Simulation summary

We ran RPBE on substitutional Sc at the Σ5(210)[001] symmetric tilt grain boundary in fcc Cu (0 K tensile test normal to the grain boundary with no lateral cell relaxation, one Sc atom for every 0.14 nm² of boundary, 30-site bicrystal model measuring 3.6 Å in its narrowest direction with a boundary every 12 Å) (remark: not checked against measurements; the boundary with Sc gave way in part first, so it may depend much on the loading steps) and found that its relative change in theoretical tensile strength from the clean GB is -28.5 %.